{"compound": "(110) Ru3Pt5 surface", "space_group": "#123", "system": "d_slab = 5.8 Å", "method": "HSE06", "mean density of states in a window of roughly ±0.2 eV centred on EF [states/eV per atom]": 0.825}
{"compound": "(110) full-Heusler TiRu2Si surface", "system": "d_slab = 6.3 Å", "method": "HSE06", "mean density of states in a window of roughly ±0.2 eV centred on EF [states/eV per atom]": 0.320}
{"compound": "(100) Fe4Ni5 surface", "space_group": "#139", "system": "d_slab = 11.3 Å", "method": "HISS", "mean density of states in a window of roughly ±0.2 eV centred on EF [states/eV per atom]": 0.147, "DOS spin polarization near EF [%]": 29.31, "maximum site-projected spin moment [Bohr magnetons]": 3.343}
{"compound": "Rh5Ni", "space_group": "#123", "method": "HSE12", "mean density of states in a window of roughly ±0.2 eV centred on EF [states/eV per atom]": 0.704}
{"compound": "(010) Ir5Pt surface", "space_group": "#65", "system": "d_slab = 11.6 Å", "method": "vdW-DF-cx", "remark": "doubtful", "mean density of states in a window of roughly ±0.2 eV centred on EF [states/eV per atom]": 1.262}
{"compound": "(110) Sc3AuAl2 surface", "space_group": "#123", "system": "d_slab = 9.6 Å", "method": "r2SCAN", "mean density of states in a window of roughly ±0.2 eV centred on EF [states/eV per atom]": 0.775}
{"compound": "(110) Zr4Co surface", "space_group": "#72", "system": "d_slab = 10.9 Å", "method": "PBEsol", "mean density of states in a window of roughly ±0.2 eV centred on EF [states/eV per atom]": 1.152}
{"compound": "ScRu2Bi", "system": "(110) film, about 9 Å thick, with Os for the outermost Ru", "method": "HSE06", "mean density of states in a window of roughly ±0.2 eV centred on EF [states/eV per atom]": 0.412}
{"compound": "(110) Mg4Sc5Al surface", "space_group": "#123", "system": "d_slab = 9.9 Å", "method": "PBEsol", "mean density of states in a window of roughly ±0.2 eV centred on EF [states/eV per atom]": 1.366}
{"compound": "(100) Y2Ag2Sn surface", "space_group": "#127", "system": "d_slab = 3.8 Å", "method": "PBEsol", "mean density of states in a window of roughly ±0.2 eV centred on EF [states/eV per atom]": 0.865}
{"compound": "(110) Y2ZrAs3 surface", "space_group": "#139", "system": "d_slab = 11.3 Å", "method": "HSEsol", "mean density of states in a window of roughly ±0.2 eV centred on EF [states/eV per atom]": 0.242}
{"compound": "Sc4FeGa", "system": "(010)-cut slab, ~12 Å thick, indexed on the ordered crystal's axes, outermost Sc replaced by Mg", "method": "MS-PBEl", "mean density of states in a window of roughly ±0.2 eV centred on EF [states/eV per atom]": 0.998}
{"compound": "TiNb2Si2", "space_group": "P4/mbm", "method": "HSE06", "mean density of states in a window of roughly ±0.2 eV centred on EF [states/eV per atom]": 0.202}
{"compound": "CaMg5La2", "space_group": "I4/mmm", "method": "HSE06", "mean density of states in a window of roughly ±0.2 eV centred on EF [states/eV per atom]": 0.590}
{"compound": "(10-11) Ba4Zn2In surface", "space_group": "#166", "system": "d_slab = 4.9 Å", "method": "vdW-DF", "mean density of states in a window of roughly ±0.2 eV centred on EF [states/eV per atom]": 1.157}
{"compound": "(100) Fe4CoPt3 surface", "space_group": "#139", "system": "d_slab = 5.6 Å", "method": "HISS", "remark": "doubtful: the cells may be in different spin or electronic states, so their differences needn't come from the stated change", "mean density of states in a window of roughly ±0.2 eV centred on EF [states/eV per atom]": 0.240, "DOS spin polarization near EF [%]": -5.19, "maximum site-projected spin moment [Bohr magnetons]": 3.612}
{"compound": "(100) Sc5GeTe4 surface", "space_group": "#87", "system": "d_slab = 9.1 Å", "method": "HSE06", "mean density of states in a window of roughly ±0.2 eV centred on EF [states/eV per atom]": 0.459}
{"compound": "Cu3Au-type Pt3Sn", "method": "mTASK", "mean density of states in a window of roughly ±0.2 eV centred on EF [states/eV per atom]": 0.262, "Fermi-surface average of vF [10⁵ m/s]": 3.388}
{"compound": "MnHgTe2", "space_group": "R-3m", "system": "(11-20) surface, 7.6 Å film", "method": "HSE06", "mean density of states in a window of roughly ±0.2 eV centred on EF [states/eV per atom]": 0.232, "DOS spin polarization near EF [%]": 35.27, "maximum site-projected spin moment [Bohr magnetons]": 4.229}
{"compound": "(100) CaAuAl surface", "space_group": "#129", "system": "d_slab = 15.0 Å", "method": "PBEsol", "remark": "doubtful", "mean density of states in a window of roughly ±0.2 eV centred on EF [states/eV per atom]": 0.596}
{"compound": "TiMoAl4", "system": "(001)-cut slab, t_film ≈ 12 Å, surface ∥ parent {001}_tet, Nb replacing the outermost Ti", "method": "LDA", "mean density of states in a window of roughly ±0.2 eV centred on EF [states/eV per atom]": 0.723}
{"compound": "(10-11) Pt2Sn5 surface", "space_group": "#166", "system": "d_slab = 7.8 Å", "method": "r2SCAN", "remark": "doubtful", "mean density of states in a window of roughly ±0.2 eV centred on EF [states/eV per atom]": 0.401}
{"compound": "(110) CaSc4Zn5 surface", "space_group": "#123", "system": "d_slab = 7.1 Å", "method": "HSE06", "mean density of states in a window of roughly ±0.2 eV centred on EF [states/eV per atom]": 0.656}
{"compound": "(100) CaGa3Al surface", "space_group": "#107", "system": "d_slab = 10.8 Å", "method": "r²SCAN+SOC", "mean density of states in a window of roughly ±0.2 eV centred on EF [states/eV per atom]": 0.320}
{"compound": "(100) TaTi2Si3 surface", "space_group": "#10", "system": "d_slab = 5.6 Å", "method": "r2SCAN", "mean density of states in a window of roughly ±0.2 eV centred on EF [states/eV per atom]": 0.764}
{"compound": "(010) Au2AgIn2 surface", "space_group": "#59", "system": "d_slab = 9.3 Å", "method": "PBEsol", "remark": "doubtful", "mean density of states in a window of roughly ±0.2 eV centred on EF [states/eV per atom]": 0.274}
{"compound": "Sc3Ru2Cu", "space_group": "P4/mmm", "system": "(110) surface, 4.5 Å film", "method": "PBEsol", "mean density of states in a window of roughly ±0.2 eV centred on EF [states/eV per atom]": 0.894}
{"compound": "(110) NbVFe2 surface", "space_group": "#123", "system": "d_slab = 5.9 Å", "method": "LDA", "remark": "doubtful", "mean density of states in a window of roughly ±0.2 eV centred on EF [states/eV per atom]": 1.117, "DOS spin polarization near EF [%]": -33.06, "maximum site-projected spin moment [Bohr magnetons]": 0.986}
{"compound": "Au2Ag", "space_group": "#139", "method": "BEEF-vdW", "mean density of states in a window of roughly ±0.2 eV centred on EF [states/eV per atom]": 0.298, "Fermi-surface average of vF [10⁵ m/s]": 11.10}
{"compound": "(101) La2Ni2Ag surface", "space_group": "#127", "system": "d_slab = 6.8 Å", "method": "HSE06", "mean density of states in a window of roughly ±0.2 eV centred on EF [states/eV per atom]": 0.575}
{"compound": "Ag3Zn4Al4", "space_group": "P-1", "system": "(100) surface, 14.1 Å film", "method": "vdW-DF-cx", "mean density of states in a window of roughly ±0.2 eV centred on EF [states/eV per atom]": 0.297}
{"compound": "(001) ScPtIn2 surface", "space_group": "#63", "system": "d_slab = 11.4 Å", "method": "HSEsol", "mean density of states in a window of roughly ±0.2 eV centred on EF [states/eV per atom]": 0.443}